Relaxed structures from a DFT study of SiH2I adsorbed on Si-terminated tetragonal MoSi2(112) precovered with 6.5 Br per nm²

They can include metastable forms and reference structures, such as a clean host or a free molecule. Learned potentials proposed many of the starting structures, and made any amorphous part.

A slab (Br8H2IMo24Si61), relaxed in rev-vdW-DF2 with the first 48 atoms held:
96
Lattice="12.8556 0 0 -3.222 9.6417 0 0 0 25" pbc="T T F"
Si 3.178 3.18 6
Si 9.606 3.18 6
Si -0.039 6.394 6
Si 6.389 6.394 6
Si 3.172 9.608 6
Si 9.6 9.608 6
Si 5.609 2.397 6.673
Si 12.036 2.397 6.673
Si 2.392 5.611 6.673
Si 8.82 5.611 6.673
Si -0.825 8.825 6.673
Si 5.603 8.825 6.673
Mo 1.581 1.583 7.321
Mo 8.009 1.583 7.321
Mo 4.793 4.797 7.321
Mo 11.22 4.797 7.321
Mo 1.576 8.011 7.321
Mo 8.004 8.011 7.321
Si 3.982 0.769 7.968
Si 10.41 0.769 7.968
Si 0.765 3.983 7.968
Si 7.193 3.983 7.968
Si 3.977 7.197 7.968
Si 10.404 7.197 7.968
Si 3.196 3.199 8.641
Si 9.624 3.199 8.641
Si -0.02 6.413 8.641
Si 6.407 6.413 8.641
Si 3.191 9.627 8.641
Si 9.619 9.627 8.641
Mo 5.597 2.385 9.289
Mo 12.024 2.385 9.289
Mo 2.38 5.599 9.289
Mo 8.808 5.599 9.289
Mo -0.836 8.813 9.289
Mo 5.591 8.813 9.289
Si 1.57 1.571 9.937
Si 7.997 1.571 9.937
Si 4.781 4.785 9.937
Si 11.209 4.785 9.937
Si 1.564 7.999 9.937
Si 7.992 7.999 9.937
Si 4 0.787 10.609
Si 10.428 0.787 10.609
Si 0.784 4.001 10.609
Si 7.212 4.001 10.609
Si 3.995 7.215 10.609
Si 10.423 7.215 10.609
Mo 3.205 3.204 11.25
Mo 9.614 3.179 11.245
Mo 6.391 6.413 11.228
Mo -0.033 6.411 11.265
Mo 3.199 9.605 11.296
Mo 9.615 9.607 11.264
Si 5.617 2.402 11.875
Si 11.996 2.393 11.918
Si 2.408 5.61 11.863
Si 8.737 5.618 11.858
Si -0.81 8.816 11.86
Si 5.545 8.873 11.884
Si 4.822 4.829 12.593
Si 8.193 7.956 12.561
Si 1.588 1.595 12.721
Si 8.072 1.613 12.713
Si -1.555 4.751 12.653
Si 1.598 7.989 12.728
Mo 3.983 0.793 13.09
Mo 0.815 3.998 13.112
Mo 10.494 0.813 13.249
Mo 7.194 3.998 13.16
Mo 4.019 7.142 13.245
Mo -2.349 7.253 13.24
Si 6.288 0.276 13.835
Si 3.193 3.133 13.817
Si 0.048 6.33 13.845
Si -3.15 9.609 13.823
Si 6.362 8.016 13.942
Si 9.338 5.065 14.095
Si 9.384 2.785 14.425
Si -0.442 2.272 14.526
Si 5.501 2.543 14.542
Si 2.492 5.462 14.469
Si 6.098 5.777 14.538
Si -0.464 8.714 14.466
Br 3.562 8.474 15.594
Br 9.746 6.571 15.826
Br 6.962 9.38 15.781
Br 8.854 2.74 16.648
Br 2.329 5.417 16.723
Br -0.444 8.715 16.737
Si 0.088 2.101 16.839
H 1.58 2.21 16.833
Br 5.235 2.219 16.775
Br 5.997 5.831 16.804
H 12.526 0.81 17.461
I -0.765 3.904 18.293

A slab (Br8H2IMo24Si61), relaxed in rev-vdW-DF2 with the first 48 atoms held:
96
Lattice="12.8556 0 0 -3.222 9.6417 0 0 0 25" pbc="T T F"
Si 3.178 3.18 6
Si 9.606 3.18 6
Si -0.039 6.394 6
Si 6.389 6.394 6
Si 3.172 9.608 6
Si 9.6 9.608 6
Si 5.609 2.397 6.673
Si 12.036 2.397 6.673
Si 2.392 5.611 6.673
Si 8.82 5.611 6.673
Si -0.825 8.825 6.673
Si 5.603 8.825 6.673
Mo 1.581 1.583 7.321
Mo 8.009 1.583 7.321
Mo 4.793 4.797 7.321
Mo 11.22 4.797 7.321
Mo 1.576 8.011 7.321
Mo 8.004 8.011 7.321
Si 3.982 0.769 7.968
Si 10.41 0.769 7.968
Si 0.765 3.983 7.968
Si 7.193 3.983 7.968
Si 3.977 7.197 7.968
Si 10.404 7.197 7.968
Si 3.196 3.199 8.641
Si 9.624 3.199 8.641
Si -0.02 6.413 8.641
Si 6.407 6.413 8.641
Si 3.191 9.627 8.641
Si 9.619 9.627 8.641
Mo 5.597 2.385 9.289
Mo 12.024 2.385 9.289
Mo 2.38 5.599 9.289
Mo 8.808 5.599 9.289
Mo -0.836 8.813 9.289
Mo 5.591 8.813 9.289
Si 1.57 1.571 9.937
Si 7.997 1.571 9.937
Si 4.781 4.785 9.937
Si 11.209 4.785 9.937
Si 1.564 7.999 9.937
Si 7.992 7.999 9.937
Si 4 0.787 10.609
Si 10.428 0.787 10.609
Si 0.784 4.001 10.609
Si 7.212 4.001 10.609
Si 3.995 7.215 10.609
Si 10.423 7.215 10.609
Mo -0.041 6.417 11.242
Mo 6.416 6.409 11.249
Mo 3.192 3.173 11.281
Mo 9.642 3.199 11.293
Mo 3.179 9.628 11.263
Mo 9.626 9.616 11.304
Si 5.597 2.385 11.864
Si 2.361 5.637 11.884
Si 8.822 5.619 11.865
Si -0.889 8.846 11.888
Si 5.631 8.825 11.851
Si 12.035 2.398 11.992
Si 1.656 1.576 12.612
Si -1.578 4.844 12.632
Si 1.726 7.964 12.574
Si 4.793 4.796 12.689
Si 7.999 8.004 12.691
Si 7.986 1.57 12.751
Mo 10.382 0.742 13.147
Mo 0.853 4.033 13.149
Mo 7.174 3.996 13.094
Mo 4.049 7.219 13.118
Mo 4.054 0.812 13.23
Mo 10.416 7.16 13.256
Si 3.246 3.155 13.844
Si 9.467 3.401 13.778
Si 6.377 6.35 13.822
Si 3.244 9.556 13.845
Si 12.684 0.225 13.88
Si -0.107 8.006 13.977
Si 5.899 2.312 14.468
Si 2.817 5.459 14.468
Si -0.335 5.739 14.547
Si 8.637 5.681 14.5
Si 5.699 8.745 14.464
Si 0.552 2.319 14.834
Br 10.348 2.161 15.542
Br 9.91 8.351 15.64
Br 0.372 9.492 15.774
Br 5.919 2.334 16.735
Br 2.994 5.441 16.734
Br 5.661 8.671 16.733
Br 8.395 5.442 16.751
Br -0.803 5.685 16.767
Si 1.036 2.253 17.198
H 2.433 1.813 17.46
H 0.8 3.61 17.742
I 12.362 0.794 18.489

A slab (Br8H2IMo24Si61), relaxed in rev-vdW-DF2 with the first 48 atoms held:
96
Lattice="12.8556 0 0 -3.222 9.6417 0 0 0 25" pbc="T T F"
Si 3.178 3.18 6
Si 9.606 3.18 6
Si -0.039 6.394 6
Si 6.389 6.394 6
Si 3.172 9.608 6
Si 9.6 9.608 6
Si 5.609 2.397 6.673
Si 12.036 2.397 6.673
Si 2.392 5.611 6.673
Si 8.82 5.611 6.673
Si -0.825 8.825 6.673
Si 5.603 8.825 6.673
Mo 1.581 1.583 7.321
Mo 8.009 1.583 7.321
Mo 4.793 4.797 7.321
Mo 11.22 4.797 7.321
Mo 1.576 8.011 7.321
Mo 8.004 8.011 7.321
Si 3.982 0.769 7.968
Si 10.41 0.769 7.968
Si 0.765 3.983 7.968
Si 7.193 3.983 7.968
Si 3.977 7.197 7.968
Si 10.404 7.197 7.968
Si 3.196 3.199 8.641
Si 9.624 3.199 8.641
Si -0.02 6.413 8.641
Si 6.407 6.413 8.641
Si 3.191 9.627 8.641
Si 9.619 9.627 8.641
Mo 5.597 2.385 9.289
Mo 12.024 2.385 9.289
Mo 2.38 5.599 9.289
Mo 8.808 5.599 9.289
Mo -0.836 8.813 9.289
Mo 5.591 8.813 9.289
Si 1.57 1.571 9.937
Si 7.997 1.571 9.937
Si 4.781 4.785 9.937
Si 11.209 4.785 9.937
Si 1.564 7.999 9.937
Si 7.992 7.999 9.937
Si 4 0.787 10.609
Si 10.428 0.787 10.609
Si 0.784 4.001 10.609
Si 7.212 4.001 10.609
Si 3.995 7.215 10.609
Si 10.423 7.215 10.609
Mo 9.619 3.201 11.236
Mo 6.399 6.387 11.242
Mo 3.199 3.183 11.269
Mo -0.03 6.417 11.287
Mo 3.191 9.638 11.276
Mo 9.636 9.604 11.262
Si 5.536 2.454 11.837
Si 12.029 2.389 11.906
Si 2.417 5.618 11.873
Si 8.751 5.638 11.866
Si -0.83 8.811 11.881
Si 5.591 8.805 11.904
Si 8.219 1.567 12.489
Si -1.514 4.748 12.605
Si 1.619 8.037 12.629
Si 1.59 1.563 12.738
Si 4.798 4.795 12.692
Si 8.012 7.985 12.726
Mo 10.489 0.765 13.147
Mo 0.806 3.997 13.111
Mo 4.012 7.218 13.15
Mo 4.006 0.708 13.218
Mo 7.231 3.954 13.219
Mo -2.417 7.234 13.226
Si 3.091 3.385 13.806
Si 9.631 9.589 13.829
Si 6.338 1.645 13.893
Si 0.034 6.331 13.878
Si 6.35 6.347 13.854
Si 9.464 4.869 14.024
Si -0.545 2.275 14.519
Si 9.374 2.566 14.513
Si 2.415 5.715 14.515
Si 6.001 8.628 14.512
Si -0.643 8.666 14.48
Si 2.94 9.068 14.511
Br 3.829 2.089 15.591
Br 6.419 4.806 15.717
Br 9.571 6.507 15.701
Br 8.741 2.338 16.683
Br -0.936 8.764 16.741
Br 2.584 5.409 16.755
Br 6.301 8.419 16.753
Br 2.654 9.067 16.763
Si -0.295 2.207 16.88
H 1.163 2.079 17.164
H 11.797 1.094 17.516
I -0.986 4.342 17.911

A slab (Br8H2IMo24Si61), relaxed in rev-vdW-DF2 with the first 48 atoms held:
96
Lattice="12.8556 0 0 -3.222 9.6417 0 0 0 25" pbc="T T F"
Si 3.178 3.18 6
Si 9.606 3.18 6
Si -0.039 6.394 6
Si 6.389 6.394 6
Si 3.172 9.608 6
Si 9.6 9.608 6
Si 5.609 2.397 6.673
Si 12.036 2.397 6.673
Si 2.392 5.611 6.673
Si 8.82 5.611 6.673
Si -0.825 8.825 6.673
Si 5.603 8.825 6.673
Mo 1.581 1.583 7.321
Mo 8.009 1.583 7.321
Mo 4.793 4.797 7.321
Mo 11.22 4.797 7.321
Mo 1.576 8.011 7.321
Mo 8.004 8.011 7.321
Si 3.982 0.769 7.968
Si 10.41 0.769 7.968
Si 0.765 3.983 7.968
Si 7.193 3.983 7.968
Si 3.977 7.197 7.968
Si 10.404 7.197 7.968
Si 3.196 3.199 8.641
Si 9.624 3.199 8.641
Si -0.02 6.413 8.641
Si 6.407 6.413 8.641
Si 3.191 9.627 8.641
Si 9.619 9.627 8.641
Mo 5.597 2.385 9.289
Mo 12.024 2.385 9.289
Mo 2.38 5.599 9.289
Mo 8.808 5.599 9.289
Mo -0.836 8.813 9.289
Mo 5.591 8.813 9.289
Si 1.57 1.571 9.937
Si 7.997 1.571 9.937
Si 4.781 4.785 9.937
Si 11.209 4.785 9.937
Si 1.564 7.999 9.937
Si 7.992 7.999 9.937
Si 4 0.787 10.609
Si 10.428 0.787 10.609
Si 0.784 4.001 10.609
Si 7.212 4.001 10.609
Si 3.995 7.215 10.609
Si 10.423 7.215 10.609
Mo 3.182 3.203 11.245
Mo 9.616 3.204 11.285
Mo -0.039 6.386 11.271
Mo 6.39 6.385 11.252
Mo 3.2 9.612 11.264
Mo 9.632 9.609 11.26
Si 8.782 5.655 11.849
Si 5.582 2.388 11.896
Si 12.024 2.385 11.887
Si 2.344 5.654 11.86
Si -0.805 8.816 11.871
Si 5.619 8.806 11.869
Si 1.633 1.599 12.618
Si 8.02 1.577 12.589
Si -1.5 4.717 12.598
Si 4.929 4.717 12.569
Si 1.598 8.009 12.761
Si 8.029 7.997 12.753
Mo 4.02 0.796 13.134
Mo 10.449 0.773 13.124
Mo 7.255 3.966 13.245
Mo -2.392 7.258 13.216
Mo 4.033 7.266 13.208
Mo 0.822 3.94 13.282
Si -0.028 6.494 13.841
Si 6.397 6.461 13.8
Si -3.181 9.55 13.802
Si 3.224 9.565 13.826
Si 3.087 4.934 14.01
Si 9.485 5.012 14.055
Si 9.405 2.723 14.231
Si -0.519 2.068 14.483
Si 5.883 2.122 14.485
Si 2.979 2.648 14.486
Si 5.974 8.738 14.492
Si -0.479 8.787 14.507
Br 0.124 5.037 15.7
Br 6.521 5.027 15.697
Br 3.272 6.562 15.74
Br 9.687 6.603 15.786
Br 12.2 1.874 16.76
Si 6.214 1.958 16.83
Br 2.867 2.659 16.786
Br 6.091 8.5 16.756
Br -0.445 8.63 16.776
I 8.69 2.472 17.12
H 6.075 0.535 17.272
H 5.628 2.886 17.831

A slab (Br8H2IMo24Si61), relaxed in rev-vdW-DF2 with the first 48 atoms held:
96
Lattice="12.8556 0 0 -3.222 9.6417 0 0 0 25" pbc="T T F"
Si 3.178 3.18 6
Si 9.606 3.18 6
Si -0.039 6.394 6
Si 6.389 6.394 6
Si 3.172 9.608 6
Si 9.6 9.608 6
Si 5.609 2.397 6.673
Si 12.036 2.397 6.673
Si 2.392 5.611 6.673
Si 8.82 5.611 6.673
Si -0.825 8.825 6.673
Si 5.603 8.825 6.673
Mo 1.581 1.583 7.321
Mo 8.009 1.583 7.321
Mo 4.793 4.797 7.321
Mo 11.22 4.797 7.321
Mo 1.576 8.011 7.321
Mo 8.004 8.011 7.321
Si 3.982 0.769 7.968
Si 10.41 0.769 7.968
Si 0.765 3.983 7.968
Si 7.193 3.983 7.968
Si 3.977 7.197 7.968
Si 10.404 7.197 7.968
Si 3.196 3.199 8.641
Si 9.624 3.199 8.641
Si -0.02 6.413 8.641
Si 6.407 6.413 8.641
Si 3.191 9.627 8.641
Si 9.619 9.627 8.641
Mo 5.597 2.385 9.289
Mo 12.024 2.385 9.289
Mo 2.38 5.599 9.289
Mo 8.808 5.599 9.289
Mo -0.836 8.813 9.289
Mo 5.591 8.813 9.289
Si 1.57 1.571 9.937
Si 7.997 1.571 9.937
Si 4.781 4.785 9.937
Si 11.209 4.785 9.937
Si 1.564 7.999 9.937
Si 7.992 7.999 9.937
Si 4 0.787 10.609
Si 10.428 0.787 10.609
Si 0.784 4.001 10.609
Si 7.212 4.001 10.609
Si 3.995 7.215 10.609
Si 10.423 7.215 10.609
Mo 3.19 3.173 11.242
Mo 3.184 9.629 11.235
Mo 9.614 3.204 11.291
Mo -0.015 6.425 11.275
Mo 6.421 6.388 11.255
Mo 9.617 9.614 11.282
Si -0.901 8.884 11.844
Si -0.802 2.41 11.899
Si 5.541 2.422 11.867
Si 2.38 5.591 11.906
Si 8.82 5.594 11.869
Si 5.59 8.822 11.878
Si 1.783 7.994 12.481
Si 8.123 1.536 12.614
Si -1.595 4.826 12.62
Si 1.599 1.597 12.676
Si 4.802 4.767 12.732
Si 8.016 7.988 12.748
Mo 10.433 0.779 13.115
Mo 0.804 4.003 13.148
Mo 4.016 0.744 13.223
Mo 7.236 4.019 13.234
Mo 10.432 7.132 13.194
Mo 4.058 7.202 13.157
Si 12.721 0.271 13.819
Si 6.415 6.373 13.807
Si 3.146 3.141 13.854
Si 9.661 3.142 13.883
Si -0.091 8.071 13.898
Si 6.251 1.651 14.032
Si 2.787 5.42 14.514
Si 8.873 5.6 14.47
Si -0.295 5.851 14.486
Si 5.874 8.719 14.479
Si 2.904 8.995 14.517
Si 11.972 2.577 14.581
Br -2.553 8.535 15.529
Br 3.194 1.613 15.733
Br 6.437 3.247 15.742
Br -0.683 5.769 16.732
Br 8.49 5.846 16.692
Br 6.005 8.659 16.733
Br 2.293 8.811 16.697
Br 3.044 5.234 16.758
Si 12.118 2.185 16.929
H 12.367 0.738 17.189
H 0.348 2.987 17.559
I 9.979 2.657 18.055

A slab (Br8Mo24Si60), relaxed in rev-vdW-DF2 with the first 48 atoms held:
92
Lattice="12.8556 0 0 -3.222 9.6417 0 0 0 25" pbc="T T F"
Si 3.178 3.18 6
Si 9.606 3.18 6
Si -0.039 6.394 6
Si 6.389 6.394 6
Si 3.172 9.608 6
Si 9.6 9.608 6
Si 5.609 2.397 6.673
Si 12.036 2.397 6.673
Si 2.392 5.611 6.673
Si 8.82 5.611 6.673
Si -0.825 8.825 6.673
Si 5.603 8.825 6.673
Mo 1.581 1.583 7.321
Mo 8.009 1.583 7.321
Mo 4.793 4.797 7.321
Mo 11.22 4.797 7.321
Mo 1.576 8.011 7.321
Mo 8.004 8.011 7.321
Si 3.982 0.769 7.968
Si 10.41 0.769 7.968
Si 0.765 3.983 7.968
Si 7.193 3.983 7.968
Si 3.977 7.197 7.968
Si 10.404 7.197 7.968
Si 3.196 3.199 8.641
Si 9.624 3.199 8.641
Si -0.02 6.413 8.641
Si 6.407 6.413 8.641
Si 3.191 9.627 8.641
Si 9.619 9.627 8.641
Mo 5.597 2.385 9.289
Mo 12.024 2.385 9.289
Mo 2.38 5.599 9.289
Mo 8.808 5.599 9.289
Mo -0.836 8.813 9.289
Mo 5.591 8.813 9.289
Si 1.57 1.571 9.937
Si 7.997 1.571 9.937
Si 4.781 4.785 9.937
Si 11.209 4.785 9.937
Si 1.564 7.999 9.937
Si 7.992 7.999 9.937
Si 4 0.787 10.609
Si 10.428 0.787 10.609
Si 0.784 4.001 10.609
Si 7.212 4.001 10.609
Si 3.995 7.215 10.609
Si 10.423 7.215 10.609
Mo -0.036 6.414 11.243
Mo 6.418 6.41 11.244
Mo 3.195 3.18 11.258
Mo 9.637 3.204 11.256
Mo 3.175 9.621 11.259
Mo 9.619 9.607 11.274
Si -0.796 2.405 11.877
Si 5.601 2.391 11.862
Si 2.361 5.615 11.893
Si 8.822 5.613 11.868
Si 5.627 8.821 11.851
Si -0.892 8.874 11.879
Si -1.604 4.836 12.605
Si 1.732 7.956 12.588
Si 4.809 4.784 12.736
Si 8.003 7.989 12.72
Si 1.596 1.588 12.786
Si 8.013 1.572 12.752
Mo 10.416 0.794 13.1
Mo 7.222 3.989 13.103
Mo 4.057 7.214 13.126
Mo 4.053 0.828 13.223
Mo 0.793 4.018 13.174
Mo 10.428 7.15 13.26
Si 12.706 0.184 13.838
Si 3.219 3.149 13.82
Si 9.63 3.151 13.825
Si 6.425 6.357 13.83
Si 3.252 9.558 13.843
Si -0.115 8.099 13.994
Si 5.906 2.322 14.458
Si 12.001 2.506 14.52
Si 2.765 5.447 14.484
Si 8.851 5.457 14.482
Si -0.342 5.831 14.532
Si 5.744 8.808 14.46
Br 9.87 8.395 15.634
Br 3.475 0.008 15.766
Br 5.905 2.374 16.718
Br 3.014 5.449 16.729
Br 8.567 5.359 16.731
Br 5.759 8.825 16.721
Br 12.044 2.188 16.766
Br -0.641 5.842 16.775
